Calculated properties

NbNiSi (Pnma) | DFT-r2SCAN | principal EFG component V<sub>zz</sub> at the Nb site 3.55 ×10²¹ V/m² | η of the EFG at Nb 0.80 | modulus of the niobium nuclear quadrupole coupling e²Qq/h 27.5 MHz | frequency of the uppermost Nb NQR line 4.33 MHz | principal EFG component V<sub>zz</sub> at the Ni site 1.90 ×10²¹ V/m² | η of the EFG at Ni 0.01
NbTaMgO<sub>6</sub> (P-31c, no. 163) | DFT-r2SCAN | first-neighbor distance r(Nb–O) 1.99 Å | first-neighbor distance r(Ta–O) 1.99 Å | first-neighbor distance r(Mg–O) 2.18 Å
Pd<sub>4</sub>Eu<sub>3</sub>As<sub>4</sub> (Pmmm, no. 47) | DFT-r2SCAN (remark: metallic, and in good metals electrons carry most of the heat) | Pugh's ratio B/G 2.23 | compressional wave velocity 4.10 km s⁻¹ | v<sub>t</sub> 2.17 km s⁻¹ | v<sub>m</sub> 2.43 km s⁻¹ | Debye temperature 263 K | minimum lattice thermal conductivity 0.62 W/m-K
V<sub>5</sub>B<sub>2</sub>S (I4/mcm, no. 140) | DFT-r2SCAN | interband contribution to ε<sub>2</sub> at 3 eV 17 | interband contribution to ε<sub>2</sub> at 5 eV 12
Na<sub>8</sub>Sb<sub>2</sub>Se (Immm, no. 71) | r²SCAN + SOC | r²SCAN energy gap with spin-orbit interaction 0.81 eV
In<sub>2</sub>ZnSeS<sub>3</sub> (P1, no. 1) | DFT-HSE06 | calculated minimum vertical gap between the valence and conduction bands 2.37 eV | calculated band gap with SOC 2.34 eV
BaTlO<sub>2</sub>Br (Cmcm, no. 63) | DFT-r2SCAN | electron band mass 0.58 m_e
MgBiF<sub>5</sub> (C2/c, no. 15) | DFT-r2SCAN | C<sub>11</sub> 138 GPa | C<sub>12</sub> 23.0 GPa | C<sub>13</sub> 58.6 GPa | C<sub>22</sub> 137 GPa | C<sub>23</sub> 63.6 GPa | C<sub>33</sub> 120 GPa
Ag<sub>3</sub>SiF<sub>8</sub> (C222, no. 21) | DFT-HSE06 | calculated electronic band gap 0.00 eV
Ba3LaRh2O9 (P-3m1) | DFT-HSE06 | calculated electronic band gap 0.54 eV
C<sub>8</sub>H<sub>18</sub>N<sub>2</sub>O<sub>12</sub>Se<sub>2</sub>V<sub>2</sub> (P-1, no. 2) | r²SCAN+U+rVV10 | relative change in magnetic moment per unit volumetric strain, (dM/M)/(dV/V) 0.10 | bulk modulus 21.9 GPa
SnK<sub>2</sub>F<sub>8</sub> (C2/m, no. 12) | DFT-r2SCAN | K 3p orbital occupancy per atom 6.0 | centroid of the occupied K 3p PDOS (E<sub>VBM</sub> = 0) -9.03 eV | Sn 5s orbital occupancy per atom 0.5 | centroid of the occupied Sn 5s PDOS (E<sub>VBM</sub> = 0) -4.73 eV | Sn 5p orbital occupancy per atom 0.7 | centroid of the occupied Sn 5p PDOS (E<sub>VBM</sub> = 0) -2.45 eV
V<sub>2</sub>ZnCaO<sub>6</sub> (P-1, no. 2) | DFT-HSE06 | calculated electronic band gap 2.47 eV
C3H6LiO7P (P-1) | r²SCAN+rVV10 | H 1s orbital occupancy per atom 0.5 | centroid of the occupied H 1s PDOS (E<sub>VBM</sub> = 0) -6.60 eV | C 2p orbital occupancy per atom 2.5 | centroid of the occupied C 2p PDOS (E<sub>VBM</sub> = 0) -4.78 eV | P 3p orbital occupancy per atom 1.1 | centroid of the occupied P 3p PDOS (E<sub>VBM</sub> = 0) -5.49 eV
MnVSb (F-43m, no. 216) | DFT-r2SCAN | V 3d orbital occupancy per atom 3.9 | V 3d-band center vs. E<sub>F</sub> (occupied states) -1.67 eV | Mn 3d orbital occupancy per atom 5.8 | Mn 3d-band center vs. E<sub>F</sub> (occupied states) -2.76 eV | Sb 5s orbital occupancy per atom 1.6 | Sb 5s-band center vs. E<sub>F</sub> (occupied states) -10.28 eV
AlZnIr<sub>2</sub>Ni<sub>2</sub>Ti<sub>2</sub> (P-4m2, no. 115) | DFT-r2SCAN | wavelength of the dip in R(λ) 410 nm | reflectance at the dip 48 %
cobalt(III) phosphate (Pna2<sub>1</sub>, no. 33) | r²SCAN+U | electron band mass 12.00 m_e
C<sub>36</sub>H<sub>26</sub>N<sub>8</sub> (P-1, no. 2) | r²SCAN+rVV10 | hole eff. mass (10° from [110]) 0.47 m_e | hole eff. mass (13° from [1−10]) 3.1 m_e | hole effective mass at 3° from the normal to the ab plane 17 m_e
La4AgZn (P4/mmm) | DFT-r2SCAN | mean Bader effective charge Q<sub>B</sub> of La 0.68 e | mean Bader effective charge Q<sub>B</sub> of Ag -1.42 e | mean Bader effective charge Q<sub>B</sub> of Zn -1.32 e
Al<sub>2</sub>AuPd<sub>9</sub> (P4/mmm, no. 123) | DFT-r2SCAN | mean Bader effective charge Q<sub>B</sub> of Pd -0.38 e | mean Bader effective charge Q<sub>B</sub> of Au -0.17 e | mean Bader effective charge Q<sub>B</sub> of Al 1.78 e
SnRh<sub>2</sub>La<sub>2</sub> (P4/mbm, no. 127) | DFT-r2SCAN | interband contribution to ε<sub>2</sub> at 0.5 eV 80 | interband contribution to ε<sub>2</sub> at 0.75 eV 44 | interband contribution to ε<sub>2</sub> at 1 eV 35 | interband contribution to ε<sub>2</sub> at 1.25 eV 32 | interband contribution to ε<sub>2</sub> at 1.5 eV 29 | interband contribution to ε<sub>2</sub> at 2 eV 16
Au<sub>4</sub>Ca<sub>4</sub>Ba (P4<sub>2</sub>/n, no. 86) | DFT-r2SCAN | mean atomic volume 31.6 Å3/atom
Ni<sub>6</sub>Ge<sub>2</sub>Si (P-62m, no. 189) | DFT-r2SCAN | Ni-3d N(E<sub>F</sub>) per eV per Ni atom 0.25 | Ge-4s N(E<sub>F</sub>) per eV per Ge atom 0.039 | Ge-4p N(E<sub>F</sub>) per eV per Ge atom 0.19 | Si-3p N(E<sub>F</sub>) per eV per Si atom 0.17
BiZnZr<sub>6</sub> (Pm-3, no. 200) | DFT-r2SCAN | unscreened free-carrier plasma energy ħω_p 3.26 eV | lowest plasmon energy 16.20 eV | negative of the ratio of the real to the imaginary part of the permittivity at 633 nm 0.31 | solar absorptivity of the opaque material 36 % | T<sub>vis</sub> of a 10 nm film 23 % | average interband contribution to Im(ε) in the 800–2500 nm range 54
InAuY (P-62m, no. 189) | DFT-r2SCAN | wavelength of the dip in R(λ) 510 nm | reflectance at the dip 44 %
Au<sub>4</sub>CaSb (F-43m, no. 216) | DFT-r2SCAN | principal EFG component V<sub>zz</sub> at the Ca site 0.00 ×10²¹ V/m² | principal EFG component V<sub>zz</sub> at the Sb site 0.00 ×10²¹ V/m²
tetragonal monoammonium phosphate | DFT-r2SCAN | principal EFG component V<sub>zz</sub> at the O site 9.16 ×10²¹ V/m² | η of the EFG at O 0.56 | modulus of the oxygen nuclear quadrupole coupling e²Qq/h 5.67 MHz | frequency of the uppermost O NQR line 1.61 MHz
Ga<sub>5</sub>Zn (Cmmm, no. 65) | DFT-r2SCAN | calculated density 6.67 g/cm3
Sr2YAg2 (P4/mbm) | DFT-r2SCAN | shear modulus G 14.5 GPa | modulus of elasticity in tension 38.2 GPa | Poisson's ratio 0.32 | calculated density 5.07 g/cm3 | bulk modulus 35.4 GPa | universal anisotropic index 0.46
Ir<sub>2</sub>Sc<sub>7</sub>Se<sub>2</sub> (Imm2, no. 44) | DFT-r2SCAN | unscreened free-carrier plasma energy ħω_p 1.38 eV | lowest unscreened intraband plasma energy over electric-field directions 0.66 eV | lowest plasmon energy 15.82 eV | solar absorptivity of the opaque material 52 % | T<sub>vis</sub> of a 10 nm film 40 % | bandwidth of hyperbolic dispersion 0.00 eV
C<sub>5</sub>H<sub>4</sub>NO<sub>3</sub>PSn (P2<sub>1</sub>/c, no. 14) | r²SCAN+rVV10 | N 2p orbital occupancy per atom 3.6 | centroid of the occupied N 2p PDOS (E<sub>VBM</sub> = 0) -4.63 eV | H 1s orbital occupancy per atom 0.7 | centroid of the occupied H 1s PDOS (E<sub>VBM</sub> = 0) -6.42 eV | Sn 5s orbital occupancy per atom 1.7 | centroid of the occupied Sn 5s PDOS (E<sub>VBM</sub> = 0) -3.19 eV
Mn3Sb(PO4)4 (Cm), 121Sb Mössbauer spectrum | DFT-r2SCAN | mean IS (vs. InSb) -1.44 mm/s